First-principles data

* vitreous La<sub>2</sub>Si<sub>2</sub>O<sub>7</sub>, reaction La-O + HCl → La-Cl + H-O of one molecule with one La-O bond, at one 2.46 Å bond picked as typical, with the attacked La bonded to 6 O, and the leaving O to 1 Si and 2 La at angles of 120° and 132° to the bond, before the molecule comes: r2SCAN+rVV10 (remark: a learned potential made the glass) Bader charge of the attacked La 2.26 e, Bader charge of the leaving O -1.54 e